Computed values

According to r²SCAN, Ti$_{4}$CoIr$_{3}$ (I4/mmm, No. 139) has a main component V$_{zz}$ of the EFG tensor at Ti of -0.66 ×10²¹ V/m², a quadrupole asymmetry parameter for titanium of 0.02, an absolute value of eQV_zz/h at the titanium nucleus of 3.93 MHz, a highest Ti NQR frequency of 0.843 MHz, a main component V$_{zz}$ of the EFG tensor at Co of -1.54 ×10²¹ V/m² and a quadrupole asymmetry parameter for cobalt of 0.02.
According to r2SCAN+rVV10, C$_{16}$H$_{12}$CdO$_{5}$ (P2/c, No. 13) has a main component V$_{zz}$ of the EFG tensor at Cd of -10.3 ×10²¹ V/m² and a quadrupole asymmetry parameter for cadmium of 0.09.
According to r2SCAN+rVV10, C$_{24}$H$_{16}$Cl$_{2}$Cu$_{2}$N$_{2}$O$_{2}$ (P-1, No. 2) has a main component V$_{zz}$ of the EFG tensor at Cl of 6.75 ×10²¹ V/m², a quadrupole asymmetry parameter for chlorine of 0.90, an absolute value of eQV_zz/h at the chlorine nucleus of 13.3 MHz and a highest Cl NQR frequency of 7.51 MHz.
At the r²SCAN level, Y2NiGa3 (P3m1) shows a main component V$_{zz}$ of the EFG tensor at Ni of 3.33 ×10²¹ V/m², a quadrupole asymmetry parameter for nickel of 0.00, an absolute value of eQV_zz/h at the nickel nucleus of 13.1 MHz and a highest Ni NQR frequency of 6.53 MHz.
At the r2SCAN+rVV10 level, C16H14CuO6 (P21/c) shows a main component V$_{zz}$ of the EFG tensor at Cu of -16.9 ×10²¹ V/m², a quadrupole asymmetry parameter for copper of 0.45, an absolute value of eQV_zz/h at the copper nucleus of 90.0 MHz and a highest Cu NQR frequency of 46.5 MHz.
At the r²SCAN level, Sc$_{4}$RhAg$_{3}$ (P4/mmm, No. 123) shows a main component V$_{zz}$ of the EFG tensor at Rh of -0.76 ×10²¹ V/m² and a quadrupole asymmetry parameter for rhodium of 0.00.
At the r²SCAN level, Sr$_{12}$RhAu$_{6}$ (R-3, No. 148) shows a main component V$_{zz}$ of the EFG tensor at Rh of -2.44 ×10²¹ V/m² and a quadrupole asymmetry parameter for rhodium of 0.00.
At the r2SCAN+rVV10 level, Ca$_{2}$Sc$_{3}$Sb$_{4}$ (P2$_{1}$/c, No. 14) shows a main component V$_{zz}$ of the EFG tensor at Ca of -1.84 ×10²¹ V/m², a quadrupole asymmetry parameter for calcium of 0.82, an absolute value of eQV_zz/h at the calcium nucleus of 1.81 MHz and a highest Ca NQR frequency of 0.360 MHz.